DFT results

Calculations on the hydrogen interstitial (H_i) in cubic C (space group #227) (net charge +1, near-C2 geometry, strictly C1) with r2SCAN meta-GGA yield a ⟨d(H–C)⟩ (defect H, 2 neighbors, 96-site cell, 1 k-point) of 1.135 Å and a net integrated spin magnetization of 0 μB.